Computed values

one adsorbed Ni atom on a (0001)-oriented Ti substrate compressed by 1.5% along both in-plane directions was studied in PBEsol (remark: the program warned about an electronic state), where its closest Ti separation at the energetically most favourable adsorption site equals 2.35 Å, its height above the topmost atom of the clean surface at the most stable adsorption site equals 1.60 Å and its abs(ms) of the adatom from Hirshfeld partitioning, lowest-energy adsorption site equals 0.01 μ_B.